{"compound": "CaNi2As2", "space_group": "I4/mmm", "method": "DFT-PBEsol", "magnetic moment [Bohr magnetons per atom]": 0.00}
{"compound": "SrGa2Al3TaO11", "space_group": "P63mc", "method": "DFT-r2SCAN", "magnetic moment [Bohr magnetons per atom]": 0.00}
{"compound": "γ-AgMgSb", "system": "(100) facet", "method": "DFT-r2SCAN", "work function Φ [eV]": 4.12}
{"compound": "LiHo2O3 (lithium holmium oxide)", "space_group": "#71", "method": "DFT-r2SCAN", "ΔE vs. competing phases [meV atom⁻¹]": 112, "density of states at the Fermi level [per eV per atom]": 0.17}